Crystal & Space group & System & Theory & E$_{vac}$ − E$_{CBM}$ [eV] \\
\hline
CdAs & Pbca, orthorhombic & (010) slab, 7.8 Å film & r2SCAN & 3.8 \\